We ran DFT-HSE06 on the boron-lithium pair (B(Mg)–Li(Mg)) in MgO (charge -1, spin 1/2, about Cs symmetry, nucleus: Li with 6 O at 2.06 to 2.18 Å and 1 B at 2.50 Å, part of the defect, 2.5 Å from the atom with the most spin) and found that its A(⁷Li) principal value (smallest in magnitude) is 1.98 MHz, its A(⁷Li) principal value (middle in magnitude) is 2.49 MHz and its ⁷Li principal hyperfine coupling constant of largest magnitude is 4.83 MHz. When the lithium-fluorine pair (Li(Ga)–Fᵢ) in GaN (charge -2, spin 1/2, about Cs symmetry, nucleus: Li with 1 F at 1.76 Å and 3 N at 2.01 to 2.06 Å, part of the defect, 2.87 Å from the atom with the most spin) is calculated with DFT-HSE06, the A(⁷Li) principal value (smallest in magnitude) is 1.64 MHz, the A(⁷Li) principal value (middle in magnitude) is -1.99 MHz and the ⁷Li principal hyperfine coupling constant of largest magnitude is -2.64 MHz.